Sc4Nb3Se (space group #65) / r2SCAN meta-GGA / energy of formation: 0.16 eV/atom
Hg3ZnS2Te2 (space group #38) / WC / energy of formation: -0.23 eV/atom
HfTi2Cu2NiAl3 (space group #38) / r2SCAN+rVV10 / energy of formation: -0.46 eV/atom
Sc2ZrAuCu2Al3 (space group #38) / r2SCAN meta-GGA / energy of formation: -0.57 eV/atom
NaNbSe3 (space group R-3) / SOGGA11 / energy of formation: -0.78 eV/atom
strontium peroxide (space group #71) / RPA@r2SCAN / energy of formation: -2.15 eV/atom; vs measured: SrO2 (I4/mmm): formation enthalpy -640 kJ/mol (298 K)
CaCdV2O7 (space group #5) / DFT-LDA (remark: doubtful: it includes the strain energy of another functional's geometry) / energy of formation: -2.63 eV/atom
CdZrZn2 (space group P4/mmm) / r2SCAN+SOC / energy of formation: -0.16 eV/atom
AgZn2I5 (space group #1) / r2SCAN meta-GGA / energy of formation: -0.72 eV/atom
ZnTa3B8 (space group P6/mmm) / rev-vdW-DF2 (remark: doubtful: it includes the strain energy of another functional's geometry) / energy of formation: -0.42 eV/atom
ordered InSe0.5S0.5 (space group #160) / SCAN+rVV10 / energy of formation: -0.55 eV/atom
ordered Sr1.5Ca0.5Zn (space group #123) / r2SCAN meta-GGA / energy of formation: -0.12 eV/atom